Simulation summary

According to DFT (r2SCAN), the calcium zinc indium nitride CaZn3In4N4 (space group I4mm, tetragonal) (remark: doubtful: the cell and its end members may not have kept one structure) has a mixing enthalpy with respect to P4/nmm CaInN and P4/nmm ZnInN of 123.3 meV atom⁻¹.

According to AM05, the calcium zinc indium nitride Ca3ZnIn4N4 (space group I4mm, tetragonal) (remark: doubtful: it includes the strain energy of another functional's geometry) has a mixing enthalpy with respect to P4/nmm CaInN and P4/nmm ZnInN of 54.95 meV atom⁻¹.

According to DFT (r2SCAN), the calcium zinc indium nitride CaZnIn2N2 (space group Imma, orthorhombic) (remark: doubtful: the cell and its end members may not have kept one structure) has a mixing enthalpy with respect to P4/nmm CaInN and P4/nmm ZnInN of 90.65 meV atom⁻¹.